First-principles data

| Formula | System | Functional | Remark | Shortest adsorbate-to-substrate Al–Ir bond distance [Å] | Shortest adsorbate-to-substrate H–Ir bond distance [Å] | Intramolecular Al–C bond length of the adsorbed species [Å] | Intramolecular C–H bond length of the adsorbed species [Å] |
|---|---|---|---|---|---|---|---|
| AlH(CH3) on Al/Ir-terminated IrAl(110) in the presence of preadsorbed iridium (15.6 × 10¹⁴ atoms/cm²) | surface cell area 1.02 nm² | rev-vdW-DF2 | a bond is so stretched that an adsorbate may be little more than its pieces; an adsorbed state may be short-lived | 2.47 | 1.61 | 1.95 | 1.10 |